{"compound": "RhH(CO)4 adsorbate on Rh(111)", "method": "detailed balance with unit sticking on rev-vdW-DF2", "remark": "this method missed its lab check on binding energies; a bond is so stretched that an adsorbate may be little more than its pieces; some starts fell apart, so it may be short-lived", "desorption rate constant at 200 °C, log10(k/s⁻¹)": -21.3, "desorption rate constant at 300 °C, log10(k/s⁻¹)": -14.3, "desorption rate constant at 400 °C, log10(k/s⁻¹)": -9.5}
{"compound": "cymene adsorbed on Ru(10-15)", "system": "cymene: p-cymene", "method": "detailed balance with unit sticking on r2SCAN+rVV10//rev-vdW-DF2", "remark": "the same calculation in rev-vdW-DF2 missed its lab check on binding energies", "desorption rate constant at 200 °C, log10(k/s⁻¹)": -16.9, "desorption rate constant at 300 °C, log10(k/s⁻¹)": -10.5, "desorption rate constant at 400 °C, log10(k/s⁻¹)": -6.1}
{"compound": "CH2CHCCH adsorbed on Mo(111)", "method": "detailed balance with unit sticking on RPBE//rev-vdW-DF2", "remark": "the same calculation in rev-vdW-DF2 missed its lab check on binding energies", "desorption rate constant at 200 °C, log10(k/s⁻¹)": -10.0, "desorption rate constant at 300 °C, log10(k/s⁻¹)": -4.9, "desorption rate constant at 400 °C, log10(k/s⁻¹)": -1.4}
{"compound": "CO2 adsorbate on Co(0001)", "method": "detailed balance with unit sticking on rev-vdW-DF2", "remark": "this method missed its lab check on binding energies", "desorption rate constant at 200 °C, log10(k/s⁻¹)": 12.5, "desorption rate constant at 300 °C, log10(k/s⁻¹)": 12.6, "desorption rate constant at 400 °C, log10(k/s⁻¹)": 12.7}
{"compound": "C2H2* on Si-terminated t-MoSi2(112)", "method": "detailed balance with unit sticking on RPBE//rev-vdW-DF2", "remark": "the same calculation in rev-vdW-DF2 missed its lab check on binding energies", "desorption rate constant at 200 °C, log10(k/s⁻¹)": 0.5, "desorption rate constant at 300 °C, log10(k/s⁻¹)": 3.5, "desorption rate constant at 400 °C, log10(k/s⁻¹)": 5.5}
{"compound": "SiH3F adsorbed on Si-terminated C49-TiSi2(021) (axes a < c < b)", "method": "detailed balance with unit sticking on r2SCAN+rVV10//rev-vdW-DF2", "remark": "the same calculation in rev-vdW-DF2 missed its lab check on binding energies", "desorption rate constant at 200 °C, log10(k/s⁻¹)": 12.1, "desorption rate constant at 300 °C, log10(k/s⁻¹)": 12.7, "desorption rate constant at 400 °C, log10(k/s⁻¹)": 13.0}
{"compound": "AlH2F on the mixed aluminum/rhodium-terminated RhAl (110) surface", "method": "detailed balance with unit sticking on r2SCAN+rVV10//rev-vdW-DF2", "remark": "the same calculation in rev-vdW-DF2 missed its lab check on binding energies", "desorption rate constant at 200 °C, log10(k/s⁻¹)": -21.7, "desorption rate constant at 300 °C, log10(k/s⁻¹)": -15.2, "desorption rate constant at 400 °C, log10(k/s⁻¹)": -10.7}
{"compound": "SiBr2I2 adsorbed on Si-terminated Mo3Si(110)", "method": "detailed balance with unit sticking on r2SCAN+rVV10//rev-vdW-DF2", "remark": "the same calculation in rev-vdW-DF2 missed its lab check on binding energies", "desorption rate constant at 200 °C, log10(k/s⁻¹)": -5.5, "desorption rate constant at 300 °C, log10(k/s⁻¹)": -1.5, "desorption rate constant at 400 °C, log10(k/s⁻¹)": 1.2}
{"compound": "Sc(Me-amd)3 adsorbed on Al/Sc-terminated Al3Sc(111)", "system": "Me-amd: N,N'-dimethylacetamidinate", "method": "detailed balance with unit sticking on rev-vdW-DF2", "remark": "this method missed its lab check on binding energies", "desorption rate constant at 200 °C, log10(k/s⁻¹)": -3.9, "desorption rate constant at 300 °C, log10(k/s⁻¹)": 0.8, "desorption rate constant at 400 °C, log10(k/s⁻¹)": 4.1}
{"compound": "SiCl3I adsorbed on RhSi(011) (MnP type, b < a < c setting) with Si termination", "method": "detailed balance with unit sticking on r2SCAN+rVV10//rev-vdW-DF2", "remark": "the same calculation in rev-vdW-DF2 missed its lab check on binding energies", "desorption rate constant at 200 °C, log10(k/s⁻¹)": 9.7, "desorption rate constant at 300 °C, log10(k/s⁻¹)": 10.8, "desorption rate constant at 400 °C, log10(k/s⁻¹)": 11.5}
{"compound": "CH3C(CH2)OH adsorbed on Ir(211)", "method": "detailed balance with unit sticking on rev-vdW-DF2", "remark": "this method missed its lab check on binding energies", "desorption rate constant at 200 °C, log10(k/s⁻¹)": -3.9, "desorption rate constant at 300 °C, log10(k/s⁻¹)": -0.1, "desorption rate constant at 400 °C, log10(k/s⁻¹)": 2.5}
{"compound": "CH3C(CH2)OH adsorbate on Cu(111)", "method": "detailed balance with unit sticking on optB88-vdW//rev-vdW-DF2", "remark": "the same calculation in rev-vdW-DF2 missed its lab check on binding energies", "desorption rate constant at 200 °C, log10(k/s⁻¹)": 9.7, "desorption rate constant at 300 °C, log10(k/s⁻¹)": 10.8, "desorption rate constant at 400 °C, log10(k/s⁻¹)": 11.5}
{"compound": "Al(CH3CH(CH2)CH3)Cl2* on Al-terminated RuAl(100)", "method": "detailed balance with unit sticking on RPBE//rev-vdW-DF2", "remark": "the same calculation in rev-vdW-DF2 missed its lab check on binding energies", "desorption rate constant at 200 °C, log10(k/s⁻¹)": 6.3, "desorption rate constant at 300 °C, log10(k/s⁻¹)": 8.4, "desorption rate constant at 400 °C, log10(k/s⁻¹)": 9.8}
{"compound": "surface-bound SiClF3 on silicon-terminated NiSi2(111)", "method": "detailed balance with unit sticking on optB88-vdW//rev-vdW-DF2", "remark": "the same calculation in rev-vdW-DF2 missed its lab check on binding energies", "desorption rate constant at 200 °C, log10(k/s⁻¹)": 12.6, "desorption rate constant at 300 °C, log10(k/s⁻¹)": 13.0, "desorption rate constant at 400 °C, log10(k/s⁻¹)": 13.3}
{"compound": "Ti(N(CH3)2)2Cl2 adsorbed on N/Ti-terminated TiN(100)", "method": "detailed balance with unit sticking on optB88-vdW//rev-vdW-DF2", "remark": "the same calculation in rev-vdW-DF2 missed its lab check on binding energies", "desorption rate constant at 200 °C, log10(k/s⁻¹)": -15.3, "desorption rate constant at 300 °C, log10(k/s⁻¹)": -8.7, "desorption rate constant at 400 °C, log10(k/s⁻¹)": -4.2}
{"compound": "Co(CO)4 on the mixed cobalt/silicon-terminated CoSi2 (110) surface", "method": "detailed balance with unit sticking on optB88-vdW//rev-vdW-DF2", "remark": "the same calculation in rev-vdW-DF2 missed its lab check on binding energies; a pose with a barely broken bond is lower; some starts fell apart, so it may be short-lived", "desorption rate constant at 200 °C, log10(k/s⁻¹)": 0.9, "desorption rate constant at 300 °C, log10(k/s⁻¹)": 4.0, "desorption rate constant at 400 °C, log10(k/s⁻¹)": 6.2}
{"compound": "SiH2I2 adsorbed on Si-terminated NbSi2(10-12)", "method": "detailed balance with unit sticking on rev-vdW-DF2", "remark": "this method missed its lab check on binding energies; an adsorbate has partly split; some starts fell apart, so it may be short-lived", "desorption rate constant at 200 °C, log10(k/s⁻¹)": 0.8, "desorption rate constant at 300 °C, log10(k/s⁻¹)": 3.5, "desorption rate constant at 400 °C, log10(k/s⁻¹)": 5.4}
{"compound": "SiH3F on the mixed silicon/titanium-terminated Ti5Si3 (0001) surface", "method": "detailed balance with unit sticking on RPBE//rev-vdW-DF2", "remark": "the same calculation in rev-vdW-DF2 missed its lab check on binding energies; the program warned about an electronic state", "desorption rate constant at 200 °C, log10(k/s⁻¹)": -1.7, "desorption rate constant at 300 °C, log10(k/s⁻¹)": 1.5, "desorption rate constant at 400 °C, log10(k/s⁻¹)": 3.8}
{"compound": "CH3CHCHC(CH3)O on the mixed aluminum/nickel-terminated NiAl (110) surface", "method": "detailed balance with unit sticking on rev-vdW-DF2", "remark": "this method missed its lab check on binding energies", "desorption rate constant at 200 °C, log10(k/s⁻¹)": 5.5, "desorption rate constant at 300 °C, log10(k/s⁻¹)": 7.9, "desorption rate constant at 400 °C, log10(k/s⁻¹)": 9.6}
{"compound": "CH3CH2CH3 adsorbate on W(110)", "method": "detailed balance with unit sticking on r2SCAN+rVV10//rev-vdW-DF2", "remark": "the same calculation in rev-vdW-DF2 missed its lab check on binding energies", "desorption rate constant at 200 °C, log10(k/s⁻¹)": 10.5, "desorption rate constant at 300 °C, log10(k/s⁻¹)": 11.3, "desorption rate constant at 400 °C, log10(k/s⁻¹)": 11.8}
{"compound": "Al(Me-amd)Cl2 adsorbed on Al-terminated θ-CuAl2(001)", "system": "Me-amd: N,N'-dimethylacetamidinate", "method": "detailed balance with unit sticking on optB88-vdW//rev-vdW-DF2", "remark": "the same calculation in rev-vdW-DF2 missed its lab check on binding energies", "desorption rate constant at 200 °C, log10(k/s⁻¹)": 0.5, "desorption rate constant at 300 °C, log10(k/s⁻¹)": 4.1, "desorption rate constant at 400 °C, log10(k/s⁻¹)": 6.7}
{"compound": "SiO on the Si-terminated PtSi(011) surface (axes b < a < c)", "method": "detailed balance with unit sticking on rev-vdW-DF2", "remark": "this method missed its lab check on binding energies", "desorption rate constant at 200 °C, log10(k/s⁻¹)": -10.6, "desorption rate constant at 300 °C, log10(k/s⁻¹)": -5.9, "desorption rate constant at 400 °C, log10(k/s⁻¹)": -2.6}
{"compound": "RuO2 on CsCl-type RuSi(110) terminated by both Ru and Si", "method": "detailed balance with unit sticking on r2SCAN+rVV10//rev-vdW-DF2", "remark": "the same calculation in rev-vdW-DF2 missed its lab check on binding energies; the surface itself rearranges", "desorption rate constant at 200 °C, log10(k/s⁻¹)": -36.8, "desorption rate constant at 300 °C, log10(k/s⁻¹)": -27.2, "desorption rate constant at 400 °C, log10(k/s⁻¹)": -20.5}
{"compound": "AlF2I on the mixed aluminum/cobalt-terminated CoAl (110) surface", "method": "detailed balance with unit sticking on optB88-vdW//rev-vdW-DF2", "remark": "the same calculation in rev-vdW-DF2 missed its lab check on binding energies; a pose with a barely broken bond is lower; some starts fell apart, so it may be short-lived", "desorption rate constant at 200 °C, log10(k/s⁻¹)": -2.7, "desorption rate constant at 300 °C, log10(k/s⁻¹)": 0.8, "desorption rate constant at 400 °C, log10(k/s⁻¹)": 3.2}